DFT results

Within DFT (r2SCAN), Sr8MgIn2 (010) [Immm, No. 71] (9.6 Å film) is found to have a workfunction of 2.49 eV.

Within DFT (LDA), Li3OsO4 (010) [C2/m, No. 12] (7.2 Å film) (remark: not the ground state) is found to have a workfunction of 4.79 eV.

Within DFT-PBEsol, a (101) slab of TiAg (about 14 Å thick, with Au for the outermost Ag) is found to have a workfunction of 4.46 eV.

Fe5Si (010) [Cmmm, No. 65] (5.9 Å film) was studied in HSEsol (remark: doubtful), where its workfunction equals 5.02 eV.

Within DFT-PBEsol, BaNi3 (11-20) [P63/mmc, No. 194] (10.2 Å film) is found to have a workfunction of 3.19 eV.

Within BEEF-vdW, ScCuIn (11-20) [P63/mmc, No. 194] (9.0 Å film) is found to have a workfunction of 4.40 eV.

Within HISS, the (110) surface of Sr3YZn4 [P4/mmm] (13.2 Å film) is found to have a workfunction of 3.01 eV.

Within DFT (LDA), a (100) film of NiAl2 (about 13 Å thick ({111} on the underlying cubic axes), with In for the outermost Al) (remark: doubtful: the cells may differ in a second way, such as a distortion that only some of them made, so their differences needn't come from the stated change) is found to have a workfunction of 4.33 eV.

Ta2Fe3Ga (10-10) [P63/mmc, No. 194] (12.5 Å film) was studied in hybrid DFT (HSE06), where its workfunction equals 4.30 eV.

Within DFT (r2SCAN), Zr2Rh2In (100) [P4/mbm, No. 127] (11.2 Å film) is found to have a workfunction of 3.61 eV.

The (11-20) surface of RuRhCoAl [P3m1] (6.8 Å film) was studied in r2SCAN+rVV10, where its workfunction equals 4.46 eV.

Within r2SCAN+SOC, Hf2CSb (11-20) [P63/mmc, No. 194] (6.8 Å film) is found to have a workfunction of 3.88 eV.

Within DFT (r2SCAN), the (110) surface of VW3Cr4 [P4/mmm] (4.2 Å film) is found to have a workfunction of 4.71 eV.

Y3Co (001) [Pnma, No. 62] (6.2 Å film) was studied in BEEF-vdW, where its workfunction equals 3.29 eV.

Sc2SbSe (11-20) [P-6m2, No. 187] (5.9 Å film) was studied in mBEEF, where its workfunction equals 4.01 eV.

The (110) surface of Ti5Ni3 [P4/mmm] (10.5 Å film) was studied in hybrid DFT (HSE06), where its workfunction equals 3.88 eV.

MoCr8 (101) [I4/mmm, No. 139] (5.4 Å film) was studied in v2-sregTM, where its workfunction equals 4.22 eV.

Within DFT-PBEsol, the (110) surface of Mg4Rh5Ge [P4/mmm] (4.3 Å film) is found to have a workfunction of 4.07 eV.

A (0001) slab of Ru4Co (about 11 Å thick ({111} on the underlying cubic axes), with Cu for the outermost Ru) was studied in HISS (remark: doubtful), where its workfunction equals 4.22 eV.

Within DFT (r2SCAN), Rh3Ga2Al2 (0001) [R-3m, No. 166] (20.2 Å film) is found to have a workfunction of 4.81 eV.

HfPo (11-20) [P63/mmc, No. 194] (9.3 Å film) was studied in hybrid DFT (HSE06), where its workfunction equals 3.61 eV.

Within r2SCAN+SOC, the (110) surface of Zr5Se4 [I4/m] (21.9 Å film) is found to have a workfunction of 3.42 eV.

Within DFT (r2SCAN), the (110) surface of rutile VO2 [P42/mnm] (12.8 Å film) is found to have a workfunction of 5.74 eV. Experimentally, VO2 (P21/c) has a work function of 4.81 eV.

LaIr (10-10) [P63/mmc, No. 194] (3.8 Å film) was studied in hybrid DFT (HSE06), where its workfunction equals 2.20 eV.